{"compound": "amorphous ZrSiO4", "system": "reaction Si-O + H2O → Si-OH + H-O of one molecule with one Si-O bond, at one 1.58 Å bond picked as typical, with the attacked Si bonded to 4 O, and the leaving O to 1 Si and 1 Zr at an angle of 140° to the bond", "method": "r²SCAN on r²SCAN+rVV10 geometries", "remark": "barely checked against measurements; a learned potential made the glass; other bonds change too; probably about 0.2 eV too low, to judge by coupled cluster on molecules; the search is unsure in glasses with a metal; includes the molecule's move from another atom, where it may react more easily; the attacked bond doesn't fully break", "activation barrier (from the molecule's lowest state beside the bond) [eV]": 2.14}
{"compound": "Hf2Si", "space_group": "I4/mcm", "system": "Hf on Si's site paired with one Si vacancy", "method": "r2SCAN", "remark": "this method missed its lab check on diffusion in compounds; a lower path may exist", "migration barrier (in the basal plane) [eV]": 5.94, "activation energy of diffusion, formation plus migration (in the basal plane, stoichiometric crystal at 300 °C) [eV]": 11.68}
{"compound": "adsorbate-free GaAs(001)-β2(2×4)", "system": "reaction As2(g) → As2* (adsorption of a growth species), 2.55 nm² cell", "method": "r²SCAN+rVV10", "remark": "not checked against measurements", "adsorption energy (negative if bound) [eV]": -1.45}
{"compound": "amorphous SiO2 with 4.1 OH per nm²", "system": "reaction O-H* + MoO2Cl2 → O-MoO2Cl* + HCl at a full inhibitor layer of benzotriazole (bound by benzotriazole + OH* → C6H4N3* + H2O; 2.1 per nm²), 1.45 nm² cell, gas at 10 Pa", "method": "transition-state theory on r²SCAN+rVV10", "remark": "not checked against measurements; one patch of a glass that a learned potential made; the slab has a lower form; with estimated vibrations", "log10 of the rate constant of desorption of the gaseous product in s⁻¹ (400 °C)": 11.9, "log10 of the reaction probability per collision (400 °C)": -5.9}
{"compound": "In-Ga-Zn oxide (amorphous, 10:1:1 metal atomic ratio)", "system": "In atom (bonded to 6 O; 3.11 Å from the defect) at interstitial H (charge +1; as a hydroxyl; nearest metals In at 2.5 Å, In at 2.6 Å, In at 2.7 Å, In at 2.9 Å and In at 3.1 Å)", "method": "HSE06 on r²SCAN geometries", "remark": "such values missed their lab check, which had only other elements; a learned potential made the glass; includes a lasting rearrangement of the glass", "quadrupole coupling C_Q of ¹¹⁵In [MHz]": -222}
{"compound": "gas-phase ion-pair formation e⁻ + GaMe2Et → GaMe2⁺ + C2H5⁻ + e⁻", "method": "B2GP-PLYP-D3(BJ)//ωB97X-D3(BJ)", "remark": "not checked against measurements", "thermochemical threshold energy at 0 K [eV]": 9.19}
{"compound": "NH2/NH-terminated amorphous Si3N4 (4.3 NH2/nm², 4.3 NH/nm²)", "system": "reaction [C2H3O2]* + Ru(EtCp)(NC4H4) → EtCp* + [C2H3O2]Ru(NC4H4) (Ru(EtCp)(NC4H4) = (ethylcyclopentadienyl)(pyrrolyl)ruthenium) at a full inhibitor layer of acetic acid (bound by AcOH + NH2* → C2H3O2* + NH3; 4.3 per nm²), 1.16 nm² cell, gas at 10 Pa", "method": "transition-state theory on r²SCAN+rVV10", "remark": "not checked against measurements; from a constrained structure, not a true saddle; its edge-sharing tetrahedra may be unusually reactive; one patch of a glass that a learned potential made; the slab has a lower form; with estimated vibrations", "log10 of the prefactor of the reaction from the adsorbed state in s⁻¹ (250 °C)": 12.2, "log10 of the rate constant of the reaction from the adsorbed state in s⁻¹ (250 °C)": -41.0}
{"compound": "free pair of neutral yttrium and palladium atoms", "system": "lowest electronic state found, spin-unrestricted", "method": "scalar-relativistic r²SCAN", "net number of unpaired spins (1.4 Å apart)": 1, "net number of unpaired spins (1.5 Å apart)": 1, "net number of unpaired spins (1.6 Å apart)": 1, "net number of unpaired spins (1.8 Å apart)": 1, "net number of unpaired spins (2 Å apart)": 1, "net number of unpaired spins (2.2 Å apart)": 1}
{"compound": "B27-titanium monoboride", "method": "HSE06", "remark": "not checked against measurements", "Fermi surface area summed over both spins [Å⁻²]": 28.5, "mean Fermi velocity [×10⁵ m/s]": 5.50, "density of states at the Fermi level [states/(eV atom)]": 0.347}
{"compound": "Si(100)-(2×1)-H with singly H-terminated dimer atoms", "system": "reaction Si-H* + SiMe3(NMe2) → Si-NMe2* + SiHMe3 (ligand's swap with surface hydrogen), 1.18 nm² cell", "method": "ωB97M-V//r²SCAN+rVV10 with a CCSD(T) cluster correction", "remark": "not checked against measurements", "adsorption energy before reaction (negative if bound) [eV]": -0.51, "reaction energy (from the separated reactants to the separated products) [eV]": -0.05, "reaction energy (from the separated reactants to the adsorbed products, before desorption) [eV]": -0.41, "desorption energy of the gaseous product [eV]": 0.36}
{"compound": "short-circuited metal-insulator-metal stack (metal: Cr(110), insulator: wurtzite AlN(0001))", "system": "8 cation planes thick, bcc Cr strained to fit the film, abrupt single-domain model", "method": "LDA on r²SCAN+rVV10 geometries", "remark": "not checked against measurements", "out-of-plane electric field in the film (negative if it opposes the polarization) [MV/cm]": 4.0}
{"compound": "the gas-phase reaction GeCl3(NHtBu) → GeCl3(NH2) + Me2C=CH2", "method": "r²SCAN-D4//PBE0-D3(BJ)", "remark": "not checked against measurements", "reaction enthalpy at 298 K [kJ/mol]": 67.0}